Simulation summary

r2SCAN meta-GGA predicts that Fe$_{10}$TiY (Pmmm) has a number of electrons in occupied 4d states per Y atom of 2.4, an yttrium 4d band centre (filled states only, Fermi level at zero) of -2.23 eV, a number of electrons in occupied 3d states per Ti atom of 2.8, a titanium 3d band centre (filled states only, Fermi level at zero) of -1.83 eV, a number of electrons in occupied 3d states per Fe atom of 6.8 and an iron 3d band centre (filled states only, Fermi level at zero) of -2.44 eV.
r2SCAN meta-GGA gives Ga$_2$In$_2$Pd$_3$ (Immm) a number of electrons in occupied 4s states per Ga atom of 1.1, a gallium 4s band centre (filled states only, Fermi level at zero) of -6.78 eV, a number of electrons in occupied 4p states per Ga atom of 2.0 and a gallium 4p band centre (filled states only, Fermi level at zero) of -3.76 eV.
r2SCAN meta-GGA predicts that GaNpO$_6$Sr (P$\bar{3}$1c) has a number of electrons in occupied 5f states per Np atom of 3.5, a barycentre of the filled part of the Np 5f band referenced to the valence band edge E$_v$ of -1.85 eV, a number of electrons in occupied 2p states per O atom of 4.7 and a barycentre of the filled part of the O 2p band referenced to the valence band edge E$_v$ of -1.96 eV.
r2SCAN meta-GGA predicts that CuPt$_5$W$_4$ (P4/mmm) has a number of electrons in occupied 5d states per W atom of 4.9, a tungsten 5d band centre (filled states only, Fermi level at zero) of -3.33 eV, a number of electrons in occupied 5d states per Pt atom of 8.8, a platinum 5d band centre (filled states only, Fermi level at zero) of -4.48 eV, a number of electrons in occupied 3d states per Cu atom of 9.7 and a copper 3d band centre (filled states only, Fermi level at zero) of -2.46 eV.
r2SCAN meta-GGA gives Mn$_5$S$_6$ (C2/m) a number of electrons in occupied 3d states per Mn atom of 5.2, a manganese 3d band centre (filled states only, Fermi level at zero) of -3.59 eV, a number of electrons in occupied 3p states per S atom of 5.0 and a sulfur 3p band centre (filled states only, Fermi level at zero) of -3.75 eV.
r2SCAN meta-GGA predicts that As$_3$Fe$_2$Te (Pm) has a number of electrons in occupied 5s states per Te atom of 1.8, a tellurium 5s band centre (filled states only, Fermi level at zero) of -12.20 eV, a number of electrons in occupied 5p states per Te atom of 4.0 and a tellurium 5p band centre (filled states only, Fermi level at zero) of -4.21 eV.
r2SCAN+rVV10 predicts that C$_{22}$H$_8$F$_{14}$N$_2$O$_4$ (P$\bar{1}$) has a number of electrons in occupied 2p states per C atom of 2.3, a barycentre of the filled part of the C 2p band referenced to the valence band edge E$_v$ of -5.50 eV, a number of electrons in occupied 1s states per H atom of 0.7, a barycentre of the filled part of the H 1s band referenced to the valence band edge E$_v$ of -5.33 eV, a number of electrons in occupied 2p states per O atom of 4.6 and a barycentre of the filled part of the O 2p band referenced to the valence band edge E$_v$ of -2.65 eV.
r2SCAN+rVV10 predicts that C$_{16}$H$_{12}$CuN$_4$O$_4$ (C2/c) has a number of electrons in occupied 3d states per Cu atom of 9.3, a barycentre of the filled part of the Cu 3d band referenced to the valence band edge E$_v$ of -2.42 eV, a number of electrons in occupied 2p states per C atom of 2.6, a barycentre of the filled part of the C 2p band referenced to the valence band edge E$_v$ of -5.62 eV, a number of electrons in occupied 2p states per O atom of 4.7 and a barycentre of the filled part of the O 2p band referenced to the valence band edge E$_v$ of -4.44 eV.
r2SCAN meta-GGA predicts that Au$_5$PdSc$_6$ (Cmmm) has a number of electrons in occupied 3d states per Sc atom of 1.8, a scandium 3d band centre (filled states only, Fermi level at zero) of -2.44 eV, a number of electrons in occupied 4d states per Pd atom of 9.3, a palladium 4d band centre (filled states only, Fermi level at zero) of -3.37 eV, a number of electrons in occupied 5d states per Au atom of 9.6 and a gold 5d band centre (filled states only, Fermi level at zero) of -5.27 eV.
r2SCAN+rVV10 predicts that C16H18OS (P-1) has a number of electrons in occupied 2p states per C atom of 2.9, a barycentre of the filled part of the C 2p band referenced to the valence band edge E$_v$ of -4.62 eV, a number of electrons in occupied 1s states per H atom of 0.7, a barycentre of the filled part of the H 1s band referenced to the valence band edge E$_v$ of -5.52 eV, a number of electrons in occupied 2p states per O atom of 4.8 and a barycentre of the filled part of the O 2p band referenced to the valence band edge E$_v$ of -2.73 eV.
r2SCAN meta-GGA predicts that OOsPPa (P4/nmm) has a number of electrons in occupied 6d states per Pa atom of 2.0, a barycentre of the filled part of the Pa 6d band referenced to the valence band edge E$_v$ of -4.71 eV, a number of electrons in occupied 5f states per Pa atom of 1.7, a barycentre of the filled part of the Pa 5f band referenced to the valence band edge E$_v$ of -2.21 eV, a number of electrons in occupied 5d states per Os atom of 6.8 and a barycentre of the filled part of the Os 5d band referenced to the valence band edge E$_v$ of -3.59 eV.
r2SCAN meta-GGA predicts that HfScZn$_3$ (Cmcm) has a number of electrons in occupied 3d states per Sc atom of 2.2, a scandium 3d band centre (filled states only, Fermi level at zero) of -1.62 eV, a number of electrons in occupied 5d states per Hf atom of 3.4, a hafnium 5d band centre (filled states only, Fermi level at zero) of -1.67 eV, a number of electrons in occupied 3d states per Zn atom of 9.9 and a zinc 3d band centre (filled states only, Fermi level at zero) of -7.30 eV.
r2SCAN+rVV10 gives C$_{17}$H$_{15}$N$_3$OS (P$\bar{1}$) a number of electrons in occupied 2p states per C atom of 2.7, a barycentre of the filled part of the C 2p band referenced to the valence band edge E$_v$ of -5.85 eV, a number of electrons in occupied 1s states per H atom of 0.7, a barycentre of the filled part of the H 1s band referenced to the valence band edge E$_v$ of -6.33 eV, a number of electrons in occupied 2p states per O atom of 3.9 and a barycentre of the filled part of the O 2p band referenced to the valence band edge E$_v$ of -6.78 eV.
r2SCAN meta-GGA predicts that K$_3$O$_2$Pt (Pnnm) has a number of electrons in occupied 3p states per K atom of 5.9, a barycentre of the filled part of the K 3p band referenced to the valence band edge E$_v$ of -14.55 eV, a number of electrons in occupied 5d states per Pt atom of 8.6, a barycentre of the filled part of the Pt 5d band referenced to the valence band edge E$_v$ of -2.61 eV, a number of electrons in occupied 2p states per O atom of 5.1 and a barycentre of the filled part of the O 2p band referenced to the valence band edge E$_v$ of -3.35 eV.
r2SCAN meta-GGA gives NiPdY$_3$ (C2/m) a number of electrons in occupied 4d states per Y atom of 2.0, an yttrium 4d band centre (filled states only, Fermi level at zero) of -1.74 eV, a number of electrons in occupied 3d states per Ni atom of 8.9, a nickel 3d band centre (filled states only, Fermi level at zero) of -2.04 eV, a number of electrons in occupied 4d states per Pd atom of 9.3 and a palladium 4d band centre (filled states only, Fermi level at zero) of -3.52 eV.
r2SCAN+rVV10 predicts that BaILaO$_2$ (P2$_1$/m) has a number of electrons in occupied 2p states per O atom of 5.0, a barycentre of the filled part of the O 2p band referenced to the valence band edge E$_v$ of -0.92 eV, a number of electrons in occupied 5p states per I atom of 5.5 and a barycentre of the filled part of the I 5p band referenced to the valence band edge E$_v$ of -1.65 eV.